Computed values

wurtzite AlN in P63mc, B on Al's site next to Li on Al's site, charge -1, spin 1/2, about C1 symmetry, nucleus: N with 1 B at 1.67 Å and 3 Al at 1.93 to 1.94 Å, 2.5 Å from the atom with the most spin / hybrid DFT (HSE06) / p-projected spin magnetization within the atom's PAW sphere: 0.064 electrons
monoclinic zirconium oxide in P2₁/c, silicon–vacancy defect pair (SiZr–VO), charge +1, spin 1/2, on the O site with 3 Zr at a mean 2.09 Å, about C1 symmetry, nucleus: O with 1 Si at 1.68 Å and 2 Zr at 2.20 to 2.24 Å, 3.78 Å from the atom with the most spin / hybrid DFT (HSE06) (remark: this charge is never the stable one) / p-projected spin magnetization within the atom's PAW sphere: 0.005 electrons
anatase TiO2 in I41/amd, Bi on Ti's site, charge 0, spin 1/2, about D2d symmetry, nucleus: O with 3 Ti at 1.88 to 2.04 Å, 4.35 Å from the atom with the most spin, mean of 4 alike / hybrid DFT (HSE06) (remark: this charge is never the stable one) / p-projected spin magnetization within the atom's PAW sphere: 0.010 electrons
β-Si3N4 in P63/m, interstitial Rh, charge -2, spin 1/2, about C3h symmetry, nucleus: N with 3 Si at 1.71 to 1.77 Å, 2.96 Å from the atom with the most spin, mean of 6 alike / hybrid DFT (HSE06) (remark: this charge is never the stable one) / p-projected spin magnetization within the atom's PAW sphere: 0.018 electrons
monoclinic hafnium dioxide in P2₁/c, carbon–sulfur defect pair (CO–SO), charge -1, spin 1/2, on the O site with 4 Hf at a mean 2.20 Å and the O site with 3 Hf at a mean 2.08 Å, about C1 symmetry, nucleus: O with 3 Hf at 2.02 to 2.18 Å, 4.25 Å from the atom with the most spin / hybrid DFT (HSE06) (remark: this charge is never the stable one) / p-projected spin magnetization within the atom's PAW sphere: 0.009 electrons
theta-Al2O3 in C2/m, Hf on Al's site next to a vacancy of O, charge 0, spin 1/2, on the Al site with 6 O at a mean 1.93 Å and the O site with 3 Al at a mean 1.79 Å, about Cs symmetry, nucleus: O with 3 Al at 1.74 to 1.87 Å, 3.34 Å from the atom with the most spin, mean of 2 alike / hybrid DFT (HSE06) / p-projected spin magnetization within the atom's PAW sphere: 0.018 electrons
quartz-type germanium oxide, fluorine–vacancy defect pair (FO–VO), charge 0, spin 1/2, about C1 symmetry, nucleus: O with 2 Ge at 1.73 to 1.78 Å, 1.78 Å from the atom with the most spin, the lower in isotropic coupling's size of 2 such / hybrid DFT (HSE06) (remark: this charge is never the stable one) / p-projected spin magnetization within the atom's PAW sphere: 0.037 electrons
MgO in Fm-3m, F on O's site next to Ga on Mg's site, charge +1, spin 1/2, about C4v symmetry, nucleus: O with 6 Mg at 2.07 to 2.14 Å, 3.67 Å from the atom with the most spin, mean of 4 alike / hybrid DFT (HSE06) (remark: this charge is never the stable one) / p-projected spin magnetization within the atom's PAW sphere: 0.001 electrons
h-boron nitride in P6₃/mmc, boron–magnesium defect pair (BN–MgB), at the measured lattice, charge +2, spin 1/2, about Cs symmetry, nucleus: N with 3 B at 1.45 to 1.49 Å, 3.11 Å from the atom with the most spin, mean of 2 alike / hybrid DFT (HSE06) / p-projected spin magnetization within the atom's PAW sphere: 0.016 electrons
hexagonal lanthanum(III) oxide in P3̄m1, yttrium–oxygen defect pair (Y_La–Oᵢ), charge -1, spin 1/2, about Cs symmetry, nucleus: O with 1 O at 2.09 Å and 5 La at 2.35 to 3.22 Å, 2.09 Å from the atom with the most spin / hybrid DFT (HSE06) (remark: this charge is never the stable one) / p-projected spin magnetization within the atom's PAW sphere: 0.358 electrons
cubic C (carbon) in Fd3̄m, boron–beryllium defect pair (BC–BeC), charge 0, spin 1/2, about Cs symmetry, nucleus: Be with 3 C at 1.60 to 1.68 Å and 1 B at 2.03 Å, part of the defect, 1.68 Å from the atom with the most spin / hybrid DFT (HSE06) (remark: probably depends on the cell's size) / p-projected spin magnetization within the atom's PAW sphere: 0.088 electrons
monoclinic gallia, tellurium substituting for oxygen (TeO), charge +1, spin 1/2, on the O site with 3 Ga at a mean 1.91 Å, about Cs symmetry, nucleus: O with 3 Ga at 1.87 to 1.97 Å, 2.74 Å from the atom with the most spin, mean of 2 alike / hybrid DFT (HSE06) (remark: this charge is never the stable one) / p-projected spin magnetization within the atom's PAW sphere: 0.078 electrons
HfZrO4 in Pc, La on Hf's site next to a vacancy of O, polar orthorhombic phase, Hf and Zr in alternate (001) planes, charge +2, spin 1/2, on the O site with 2 Hf and 1 Zr at a mean 2.11 Å, about C1 symmetry, nucleus: O with 2 Hf at 2.14 to 2.20 Å, 1 Zr at 2.28 Å and 1 O at 2.33 Å, with the most spin / hybrid DFT (HSE06) (remark: the defect's images may have set the spin's place) / p-projected spin magnetization within the atom's PAW sphere: 0.535 electrons
α-quartz silicon dioxide, tellurium substituting for oxygen (TeO), charge +1, spin 1/2, about C1 symmetry, nucleus: O with 2 Si at 1.62 to 1.63 Å, 3.13 Å from the atom with the most spin / hybrid DFT (HSE06) / p-projected spin magnetization within the atom's PAW sphere: 0.013 electrons
rutile stannic oxide, nitrogen–nitrogen defect pair (NO–NO), charge 0, spin 1, about C2h symmetry, nucleus: N with 3 Sn at 2.10 to 2.11 Å, part of the defect and with the most spin, mean of 2 alike / hybrid DFT (HSE06) / p-projected spin magnetization within the atom's PAW sphere: 0.586 electrons
bixbyite In2O3 in Ia-3, Mg on In's site next to Zr on In's site, charge +1, spin 1/2, on the In site with 6 O at a mean 2.18 Å and the In site with 6 O at a mean 2.19 Å, about C1 symmetry, nucleus: O with 1 Mg at 2.19 Å and 2 In at 2.19 to 2.29 Å, with the most spin / hybrid DFT (HSE06) / p-projected spin magnetization within the atom's PAW sphere: 0.634 electrons